Simulation summary

According to DD-PBE0 on HSE06 geometries, Se_O in wurtzite zinc(II) oxide (space group P6_3mc) (charge +1, spin 1/2, about C1 symmetry, nucleus: Zn with 3 O at 1.92 to 1.93 Å and 1 Se at 2.49 Å, 2.49 Å from the atom with the most spin) has a zinc-67 nuclear quadrupole coupling constant (NQCC) of 47.6 MHz and a spin density integrated over the atom's Voronoi cell of 0.060 electrons.

According to PBEsol on HSE06 geometries, P_O in indium gallium zinc oxide (space group P2/m) (Ga and Zn ordered in rows, charge +2, spin 1/2, on the O site with 2 Ga and 2 Zn at a mean 2.03 Å, about C1 symmetry, nucleus: Zn with 3 O at 1.83 to 1.99 Å and 1 P at 2.30 Å, 2.3 Å from the atom with the most spin) (remark: this charge is never the stable one) has a zinc-67 nuclear quadrupole coupling constant (NQCC) of -42.3 MHz and a spin density integrated over the atom's Voronoi cell of 0.114 electrons.